Computed values

Calculations on MoCl5 adsorbed on a full inhibitor layer of acetic acid (bound by AcOH + OH* → C2H3O2* + H2O; 3.4 per nm²), less one molecule per cell, on a-SiO2 (4.1 OH/nm²) (A = 1.45 nm², P = 10 Pa) with transition-state theory on rev-vdW-DF2//r2SCAN+rVV10 (remark: not checked against measurements; one patch of a glass that a learned potential made; the slab has a lower form; with estimated vibrations) yield a lg θeq for molecular adsorption at 400 °C, with no reactions considered of -6.7.
With transition-state theory on rev-vdW-DF2//r2SCAN+rVV10, we obtain for HfCl4 adsorbed on a full inhibitor layer of ethanethiol (bound by EtSH → C2H5S* + ½ H2; 6.1 per nm²), less one molecule per cell, on bare W(110) (1.48 nm² cell, gas at 10 Pa) (remark: not checked against measurements; it binds more strongly between the inhibitors; rates may be too high at low temperature; with estimated vibrations) a lg θeq for molecular adsorption at 250 °C, with no reactions considered of -10.1.
With transition-state theory on optB88-vdW//r2SCAN+rVV10, we obtain for tetrakis(dimethylamido)hafnium adsorbed on a full inhibitor layer of butanal (bound by butanal → C4H8O*; 0.9 per nm²) on a-Si3N4 surface bearing 4.3 NH2 groups and 4.3 NH groups per nm² (A = 1.16 nm², P = 10 Pa) (remark: not checked against measurements; one patch of a glass that a learned potential made; the slab has a lower form; with estimated vibrations) a lg θeq for molecular adsorption at 250 °C, with no reactions considered of -8.6.
Calculations on bis(ethylcyclopentadienyl)ruthenium adsorbed on a full inhibitor layer of hexamethyldisilazane (bound by SiMe3(NHSiMe3) → Si2C6H18N* + ½ H2; 1.9 per nm²) on clean Ru(0001) (A = 1.57 nm², P = 10 Pa) with transition-state theory on rev-vdW-DF2//r2SCAN+rVV10 (remark: not checked against measurements; with estimated vibrations) yield a lg θeq for molecular adsorption at 250 °C, with no reactions considered of -9.2.
Calculations on H2 adsorbed on amorphous Al2O3 with 7.2 OH per nm², carrying the product of MoF6 → MoF5* + F* (with one of the surface's O pulled off it and onto the Mo in the product's settled form, so that the unit has no bond to the surface) (A = 1.11 nm², P = 10 Pa) with transition-state theory on r2SCAN+rVV10 (remark: not checked against measurements; one patch of a glass that a learned potential made; the precursor's own reaction is doubtful; the slab has a lower form) yield a lg θeq for molecular adsorption at 250 °C, with no reactions considered of -8.2.